Computed values

A-lanthanum(III) oxide, substitutional N impurity at the O site neighboring a substitutional Si impurity at the La site, charge -1, spin 1/2, on the O site with 4 La at a mean 2.39 Å, about C1 symmetry, nucleus: La with 7 O at 2.32 to 2.74 Å, 6.71 Å from the atom with the most spin; DD-PBE0 on HSE06 geometries (remark: this charge is never the stable one; the cell is far too small for this state; the isotropic part lacks core polarization); ¹³⁹La Fermi contact hyperfine coupling: 23.6 MHz; b(¹³⁹La) (A∥ = a_iso + 2b): -0.39 MHz